Simulation summary

With r²SCAN, we obtain for As on Si's site near the interface of SiO2 on Si(001) (model 3) (1.6 Å deep in the a-SiO$_{2}$ layer measured from interface 2, bonded to 4 O) (remark: one site in one model; the same calculation in HSE06 missed its lab check) an ε(0/-1) − E$_{VBM}$, Si of 0.66 eV.
With r²SCAN, we obtain for N replacing Si near the interface of Si$_{3}$N$_{4}$ on Si(001) (distance from interface 1 into the Si: 4.3 Å) (remark: one site in one model; the same calculation in HSE06 missed its lab check) an ε(+1/-1) − E$_{VBM}$, Si of 0.71 eV.
With TASK, we obtain for N replacing one Si atom near the interface of the HfO$_{2}$/Si(001) stack after H addition (d = 8.2 Å into Si, interface 2: lower Si(001)/HfO$_{2}$) (remark: one site in one model; one charge is only metastable; the same calculation in HSE06 missed its lab check) an ε(+2/+1) − E$_{VBM}$, Si of -0.52 eV.
With HISS, we obtain for S replacing one Si atom near the interface of the Si$_{4}$O$_{5}$N$_{2}$/Si(001) stack after H addition (distance from interface 1 into the Si: 2.9 Å) (remark: one site in one model; the same calculation in HSE06 missed its lab check) an ε(+1/0) − E$_{VBM}$, Si of 1.33 eV.
Calculations on an O vacancy near the interface of HfO2/SiO2 on Si(001) (0.8 Å into the amorphous SiO2 from interface 3, the second interface of SiO2 with HfO2, at a site bonded to 2 Hf + 1 Si) with HISS (remark: one site in one model; one charge is only metastable; the defect moves or rebonds away from this site; not converged with the cell's size; the same calculation in HSE06 missed its lab check) yield an ε(+1/0) − E$_{VBM}$, Si of -0.55 eV.
With r²SCAN, we obtain for near-interfacial nitrogen vacancy in the Si$_{2}$N$_{2}$O/Si(001) system (2.4 Å deep in the a-Si$_{2}$N$_{2}$O layer measured from interface 1, bonded to 3 Si) (remark: one site in one model; a metastable level in HSE06; the same calculation in HSE06 missed its lab check) an ε(0/-1) − E$_{VBM}$, Si of 0.58 eV.
With HISS, we obtain for interstitial oxygen near the interfaces of a Hf$_{0.5}$Zr$_{0.5}$O$_{2}$/SiO$_{2}$ bilayer dielectric on Si(001) (1.5 Å into the amorphous SiO2 from interface 3, the second interface of SiO2 with Hf0.5Zr0.5O2, bonded to 1 O + 1 Si at charge 0, bonded to 2 Si at charge -2) (remark: one site in one model; one charge is only metastable; not converged with the cell's size; the same calculation in HSE06 missed its lab check) an ε(0/-2) − E$_{VBM}$, Si of -0.62 eV and an ε(-1/-2) − E$_{VBM}$, Si of -1.28 eV.